At the transition-state theory on ωB97M-V//r²SCAN+rVV10 level, the reaction [C4H9O3P]H* + Mo(NtBu)2(NMe2)2 → [C4H9O3P]Mo(NtBu)2(NMe2)* + HNMe2 (Mo(NtBu)2(NMe2)2 = bis(tert-butylimido)bis(dimethylamido)molybdenum) at a full inhibitor layer of butylphosphonic acid (bound by BuPO3H2 + OH* → PC4H10O3* + H2O; 3.4 per nm²) on a-SiO$_2$ slab with 4.1 surface OH per nm² (surface cell area 1.45 nm², p = 10 Pa) (remark: not checked against measurements; from a constrained structure, not a true saddle; one patch of a glass that a learned potential made; the slab has a lower form; with estimated vibrations) shows a log10 of the net rate per site in s⁻¹ at 150 °C, for this reaction in the absence of competing ones of 3.8, a log10 of the net rate per site in s⁻¹ at 250 °C, for this reaction in the absence of competing ones of 1.7 and a log10 of the net rate per site in s⁻¹ at 350 °C, for this reaction in the absence of competing ones of 0.2. At the transition-state theory on HSE06-D3(BJ)//r²SCAN+rVV10 level, the reaction N-H* + Ru(EtCp)2 → N-Ru(EtCp)* + EtCpH (Ru(EtCp)2 = bis(ethylcyclopentadienyl)ruthenium) at a full inhibitor layer of pivalic acid (bound by tBuCOOH + NH2* → C5H9O2* + NH3; 3.4 per nm²), less one molecule per cell, on a-Si$_3$N$_4$ with 4.3 NH$_2$/nm² and 4.3 NH/nm² (surface cell area 1.16 nm², p = 10 Pa) (remark: not checked against measurements; a higher saddle may lie on the way; its edge-sharing tetrahedra may be unusually reactive; one patch of a glass that a learned potential made; the slab has a lower form; with estimated vibrations) shows a log10 of the net rate per site in s⁻¹ at 150 °C, for this reaction in the absence of competing ones of -43.4, a log10 of the net rate per site in s⁻¹ at 250 °C, for this reaction in the absence of competing ones of -35.4 and a log10 of the net rate per site in s⁻¹ at 350 °C, for this reaction in the absence of competing ones of -29.9. At the transition-state theory on r²SCAN+rVV10 level, the reaction [C2H5O]* + MoO2Cl2 → Cl* + [C2H5O]MoO2Cl at a full inhibitor layer of ethanol (bound by EtOH + OH* → C2H5O* + H2O; 5.9 per nm²) on a-HfO$_2$ slab with 6.7 surface OH per nm² (surface cell area 1.19 nm², p = 10 Pa) (remark: not checked against measurements; from a constrained structure, not a true saddle; in the adsorbed product the ligand only bridges to the surface; one patch of a glass that a learned potential made; the constraint may raise the top; with estimated vibrations) shows a log10 of the net rate per site in s⁻¹ at 250 °C, for this reaction in the absence of competing ones of 1.6, a log10 of the net rate per site in s⁻¹ at 400 °C, for this reaction in the absence of competing ones of 1.1 and a log10 of the net rate per site in s⁻¹ at 550 °C, for this reaction in the absence of competing ones of 0.8. At the transition-state theory on r²SCAN+rVV10 level, the reaction O-H* + MoCl5 → O-MoCl4* + HCl at a full inhibitor layer of butylphosphonic acid (bound by BuPO3H2 + OH* → PC4H10O3* + H2O; 5.4 per nm²), less one molecule per cell, on a-Al$_2$O$_3$ slab with 7.2 surface OH per nm² (surface cell area 1.11 nm², p = 10 Pa) (remark: not checked against measurements; from a constrained structure, not a true saddle; one patch of a glass that a learned potential made; the reference layer relaxed to a lower form; the slab has a lower form; the true top may be higher; with estimated vibrations) shows a log10 of the net rate per site in s⁻¹ at 250 °C, for this reaction in the absence of competing ones of -14.5, a log10 of the net rate per site in s⁻¹ at 400 °C, for this reaction in the absence of competing ones of -11.8 and a log10 of the net rate per site in s⁻¹ at 550 °C, for this reaction in the absence of competing ones of -10.1.